Q: What does r2SCAN meta-GGA give for titanium monosilicide (TiSi) (No. 123)?
A: The mass per unit volume is 4.41 g cm⁻³, the cohesive energy per atom is 5.20 eV atom⁻¹ and the N(E<sub>F</sub>) is 0.481 per eV per atom.
Experimentally, TiSi (Pnma) has a density of 4.21 g/cm³ (X-ray).